Calculated properties

formula	space group	case	functional	remark	result
monoclinic InGaZnO4 (indium gallium zinc oxide)	P2/m	complex of an Al atom occupying a Ga lattice site and F in an interstitial position, Ga and Zn ordered in rows, charge 0, spin 1/2, about C1 symmetry, nucleus: Ga with 5 O at 1.87 to 2.14 Å, 3.44 Å from the atom with the most spin	DD-PBE0 on HSE06 geometries	the isotropic part lacks core polarization	A_iso(⁶⁹Ga) -32.6 MHz; ⁶⁹Ga anisotropic hyperfine parameter b (A∥ = a + 2b) 0.87 MHz
surface-bound (CH3)3CN on the Si-terminated (112) plane of tetragonal-phase WSi2	-	cell cross-section 1.66 nm^2	rev-vdW-DF2	not checked against measurements; the surface itself rearranges	E_f/adsorbate (mean) at 3.6 per nm², gas references CH4, NH3 and H2 2.22 eV
H at the asymmetric 70° grain boundary (10 -6 -4 1)/(8 -6 -2 -9) in hcp Ru	-	lowest arrangement found, 1.99 solute atoms per nm²	r²SCAN	-	minimum H-Ru distance 1.82 Å; Bader charge averaged over the hydrogen impurity atoms -0.23 e; ⟨V_Voronoi⟩ of solute H 10.4 Å3
non-crystalline In–Ga–Zn oxide with [In]:[Ga]:[Zn] = 4:2:3	-	In atom (bonded to 5 O; 3.47 Å from the defect) at an O vacancy (charge +2; the missing O was bonded to 2 In and 2 Zn; nearest metals In at 2.2 Å, Zn at 2.3 Å, Zn at 2.4 Å, In at 2.5 Å and In at 3.4 Å)	r²SCAN	such values missed their lab check, which had only other elements; a learned potential made the glass	¹¹⁵In nuclear quadrupole coupling constant (C_Q) -140 MHz; asymmetry parameter η of the electric field gradient tensor 0.59
amorphous Si3N4, surface groups: 4.3 NH2/nm² + 4.3 NH/nm²	-	(cyclopentadienyl)tris(dimethylamido)hafnium adsorbed on a full inhibitor layer of hexafluoroacetylacetone (enol) (bound by Hhfac + NH2* → C5HO2F6* + NH3; 1.7 per nm²), less one molecule per cell,, simulation cell cross-section 1.16 nm²	transition-state theory on rev-vdW-DF2//r²SCAN+rVV10	not checked against measurements; one patch of a glass that a learned potential made; the slab has a lower form; with estimated vibrations	E_a(molecular desorption, 250 °C) in the Arrhenius rate law 0.85 eV; log10 of the molecular desorption rate constant in s⁻¹ at 150 °C 8.9; log10 of the molecular desorption rate constant in s⁻¹ at 250 °C 10.9; log10 of the molecular desorption rate constant in s⁻¹ at 350 °C 12.2
pristine (100) face of TiN	-	ordered monolayer of the phosphonic acid C12H27O3P (R-PO(OH)2 → RPO3H* + ½ H2, R = dodecyl), coverage 3.2 molecules nm⁻², 2 per surface cell	rev-vdW-DF2	this kind of calculation missed its lab check; such tilts were far too large	average chain tilt angle with respect to the surface normal 56 deg
the gas-phase ion-pair formation e⁻ + OsOF2 → OsOF⁺ + F⁻ + e⁻	-	-	CCSD(T)//ωB97X-D3(BJ)	not checked against measurements; some of this molecule's thresholds have a large triples correction; a ground state's spin is unsure	thermochemical onset at 0 K 10.96 eV
tetragonal KIn4 intermetallic	I4/mmm	after r2SCAN structural relaxation	r²SCAN	-	Sharvin conductance per unit area through the (001) plane 0.171 ×10¹⁵ S/m²; Sharvin conductance per unit area through the (100) plane 0.393 ×10¹⁵ S/m²; Sharvin conductance per unit area through the (110) plane 0.375 ×10¹⁵ S/m²; Sharvin conductance per unit area through the (101) plane 0.373 ×10¹⁵ S/m²; Sharvin conductance per unit area through the (111) plane 0.363 ×10¹⁵ S/m²
bare Si(001) slab with the (2×1) reconstruction	-	gain peak (mostly the Si-H stretch of SiH bonded to three Si) in the infrared difference spectrum (after less before, reacting groups only, field normal to the surface, 20 cm-1 line width) of the step PH3(g) → PH2* + H* (at the two atoms of one dimer (bare Si and bare Si)), supercell cross-section 2.4 nm²	r²SCAN+rVV10	the product may have lower forms	wave number (harmonic) 2164 1/cm
N vacancy near the interface of SiO2 deposited on the polar faces of GaN	-	1.3 Å into the GaN from interface 1 (Ga-face (0001) GaN against SiO2), site bonded to 4 Ga	HISS	one site in one model; one charge is only metastable; the same calculation in HSE06 missed its lab check	(-2/-3) charge transition level above the VBM of GaN 4.60 eV
ion-pair process e⁻ + Mo(CO)(N2) → [Mo(N2)]⁻ + [CO]⁺ + e⁻ (gas phase)	-	-	r²SCAN-D4//ωB97X-D3(BJ)	not checked against measurements; a ground state's spin is unsure	thermochemical onset at 0 K 15.16 eV
atomic F adsorbed on AlN(10-10), with one F on each top Al and one H on each top N	-	coverage of 1.08 × 10¹⁴ cm⁻²	r²SCAN+rVV10	a bond of the surface opens	surface deformation energy 4.46 eV; ΔE_int of the deformed adsorbate and slab -6.36 eV; nonlocal correlation contribution to the adsorption energy (dispersion) -0.09 eV; adsorption-induced change in zero-point energy 0.07 eV; highest harmonic ν̃ of the adsorbate 725 1/cm
GaAs (gallium arsenide)	-	Ru atom occupying a Ga lattice site, μ_tot(q = +1) = 0 μB, μ_tot(q = 0) = 1 μB	r²SCAN	such barriers missed their lab check, and real ones can be far lower	Marcus barrier for electron capture in charge state +1 0.19 eV; classical barrier for hole capture at charge state 0 (configuration-coordinate diagram) 0.30 eV; Marcus barrier for valence-band hole capture by the 0 charge state 0.23 eV
wz-AlN with a cation-site Sc concentration of 16.7%	-	zero external stress, random alloy modelled by one Al40Sc8N48 SQS, no domain walls	LDA	-	elastic tensor component C11 346 GPa; elastic tensor component C12 152 GPa; elastic tensor component C13 131 GPa; elastic tensor component C33 269 GPa; elastic tensor component C44 106 GPa
BP	F-43m	intrinsic stacking fault on (111)	PBEsol on r²SCAN geometries	-	fault energy per unit area 41.0 mJ/m²
extra O atom at an interstitial site near the amorphous Al2O3/amorphous InGaZnO4 interface	-	site in a-InGaZnO4 at 0.5 Å from interface no. 1, bound to 1 O in the +2 state and to 2 Ga plus 1 Zn in the -2 state	HSE06	one site in one model; this method missed its lab check	isotropic hyperfine coupling constant A_iso of the 17O nucleus with the most spin density, charge state +2 -47.5 MHz
free pair of neutral silicon and niobium atoms	-	lowest state found, referenced to the free atoms	scalar-relativistic PBE0	not checked against measurements	interatomic potential energy U(r) at r = 0.5 Å 1118.4 eV; interatomic potential energy U(r) at r = 0.6 Å 629.0 eV; interatomic potential energy U(r) at r = 0.7 Å 385.7 eV; interatomic potential energy U(r) at r = 0.8 Å 250.4 eV; interatomic potential energy U(r) at r = 0.9 Å 165.0 eV; interatomic potential energy U(r) at r = 1 Å 106.9 eV
an isolated pair of neutral Fe and I atoms	-	lowest electronic state found, classical scattering by the repulsive part of the potential, by centre-of-mass energy	scalar-relativistic ωB97M-V	not checked against measurements	momentum transfer cross-section σ_mt at a collision energy of 100 eV 4.51 Å²; momentum transfer cross-section σ_mt at a collision energy of 300 eV 2.82 Å²; momentum transfer cross-section σ_mt at a collision energy of 1000 eV 1.51 Å²; momentum transfer cross-section σ_mt at a collision energy of 3000 eV 0.796 Å²
isolated slab with 4 metal-atom layers built from bulk ferroelectric Pca21 HfO2 in the (011) orientation	-	polar axis: c, cell area: 37 Å², adsorbed H2O: 3 per face, H⁺ moved from positive to negative face: 1	HSE06 on r²SCAN+rVV10 geometries	not checked against measurements; some molecules are loosely bound and turn easily; sensitive to the arrangement of H; the k-mesh can miss a band edge	bulk-referenced electron affinity (positive polarization face) 1.22 eV; EA (bulk band edge, negative polar face) 1.31 eV
a-Al2O3-coated a-InGaZn4O7	-	Zn atom (bonded to 4 O at 1.92 to 2.15 Å; 6.9 Å into the amorphous InGaZn4O7 from the interface) in a stack	r²SCAN ΔSCF on HSE06 geometries	atoms' shifts narrowly missed their lab check; one small model of the interface	zinc 2p binding energy minus its average over the interior of the amorphous InGaZn4O7 layer -0.29 eV
α-cristobalite SiO2(101) with 4.9 single silanols per nm²	-	Mg atom (in H2MgN; bonded to N, and to 2 O of the surface) of the adsorbed product of the step O-Mg(C5H5)* + NH3 → O-Mg(NH2)* + CpH (earlier: MgCp2 binds at O-H and loses Cp as CpH), coverage 0.61 per nm²	HSE06 ΔSCF on r²SCAN+rVV10 geometries	its lab check passed, but had no case like this; its calibration, in a metal, may not carry over; the product may have lower forms	Mg 2p3/2 binding energy (referenced to the vacuum level of the adsorbate-free surface, calibrated to one measured line) 56.50 eV
180° domain wall on (010) in polar orthorhombic (Pca21) ZrO2	-	wall preserving the tetragonal pattern and polar-layer alignment, Δa/a = 0% and Δb/b = -1.5% at right angles to the polar axis	r²SCAN+rVV10	not checked against measurements	calculated energy band gap (of a single domain, on the supercell's k-mesh) 4.4 eV; calculated energy band gap (with the walls, on the supercell's k-mesh) 4.3 eV; ΔE_v (relative to single domain) 0.08 eV; E_c − E_c(single domain) 0.02 eV
surface-bound MoO(NH)(OH)Cl on (001)-oriented, Mo/N-terminated beta-phase Mo2N	-	-	r²SCAN+rVV10//rev-vdW-DF2	the same calculation in rev-vdW-DF2 missed its lab check	formation energy referenced to solid Mo and gas-phase HCl, NH3, H2O and H2 -5.14 eV
pristine (100) facet of Cu	-	ordered monolayer of the alkyne C10H18 (R-C≡CH → RCC* + ½ H2, R = octyl), coverage 5.26 molecules nm⁻², 2 per surface cell	r²SCAN+rVV10 on rev-vdW-DF2 geometries	not checked against measurements	per-molecule reaction energy ΔE_r (from the uncoated surface and gaseous reactant, ΔE_r < 0 favorable) -1.92 eV; work function Φ of the uncoated substrate 4.66 eV
amorphous In-Ga-O with In:Ga = 3:1	-	O atom (of a hydroxyl; neighbours In at 2.17 Å (which has 6 O), Ga at 2.17 Å (6 O), In at 2.34 Å (5 O); H at 0.979 Å; 0.98 Å from the defect) at an O vacancy holding two H (charge +2; as one H on metal and a hydroxyl; the missing O was bonded to 3 In; nearest metals In at 1.8 Å, In at 2.2 Å, In at 2.3 Å, In at 3.7 Å and In at 3.7 Å)	r²SCAN ΔSCF	a learned potential made the glass; without the cell's charged background, about 0.2 eV higher per unit of positive charge	O 1s XPS binding energy shift vs. the mean over O atoms in the defect-free film 1.48 eV
hexagonal WNiP (tungsten nickel phosphide)	P-62m	after r2SCAN structural relaxation	HSE06	-	Sharvin conductance per unit area through the (0001) plane 0.444 ×10¹⁵ S/m²; Sharvin conductance per unit area through the (10-10) plane 0.454 ×10¹⁵ S/m²; Sharvin conductance per unit area through the (11-20) plane 0.457 ×10¹⁵ S/m²; Sharvin conductance per unit area through the (10-11) plane 0.452 ×10¹⁵ S/m²
half-Heusler MgNiSb	-	no grain boundaries, completely diffuse surface scattering, orientation average	r²SCAN + a Boltzmann size-effect model	not checked against measurements; its bulk resistivity comes from a calculation that missed its lab check	square-wire resistivity at 295 K and 5 nm linewidth 29.3 micro-ohm cm; square-wire resistivity at 295 K and 10 nm linewidth 18.9 micro-ohm cm; square-wire resistivity at 295 K and 20 nm linewidth 13.6 micro-ohm cm; square-wire resistivity at 295 K and 50 nm linewidth 10.4 micro-ohm cm
the reaction CH2C(C)CH2* → CH2C(C)CH* + H* on Al-terminated RuAl(100)	-	-	RPBE//rev-vdW-DF2	not checked against measurements	surface reaction energy ΔE, each adsorbate in its own cell 1.54 eV
AlCl3 adsorbed on Mo(110), with half a layer of O in threefold hollows (2×1)	-	coverage 0.89 per nm², intact	rev-vdW-DF2	at best metastable, as a reacted form is lower in r2SCAN+rVV10	shortest Al(adsorbate)-O(surface) bond length 1.80 Å
reaction of Rh(CH2CHCH2)(CO)2 with HCOOH to form Rh(HCOO)(CO)2 and CH3CHCH2 in the gas phase	-	-	ωB97M-V//ωB97X-D3(BJ)	-	Eckart κ(T) for the highest transition state at T = 100 °C 5.1; Eckart κ(T) for the highest transition state at T = 200 °C 2.6; Eckart κ(T) for the highest transition state at T = 300 °C 1.9; Eckart κ(T) for the highest transition state at T = 400 °C 1.6
gaseous Ru(tBu-dad)	-	name: (1,4-di-tert-butyl-1,4-diazabutadiene)ruthenium	ωB97M-V//ωB97X-D3(BJ)	the singlet is spin-contaminated, so the true gap may differ much; a ground state's spin is unsure	singlet–triplet splitting ΔE_ST (singlet minus triplet, no ZPE) 0.02 eV
splitting of CrO2(OH)⁺ in vacuum into neutral CrO2 and the OH cation	-	-	ωB97M-V//ωB97X-D3(BJ)	not checked against measurements; the double hybrid and the other functionals disagree; unsure, as CCSD(T) disagrees	reaction energy for dissociation at 0 K 6.38 eV